First-principles data

## ThS₂(001) (Pnma) grown on Sr₃P₄(010) (Fdd2)
r2SCAN+rVV10 with HSE06 band edges results
valence band offset Ev(ThS₂) − Ev(Sr₃P₄): -0.783 eV
conduction band offset Ec(ThS₂) − Ec(Sr₃P₄): -0.636 eV

## a-SiO₂ with a Ru₃Ga overlayer
DFT (r2SCAN) results
remark: a learned potential made the glass
EWF: 4.59 eV
Φm of the separated electrode: 4.57 eV
work of separation W_sep without relaxation: 0.540 J/m^2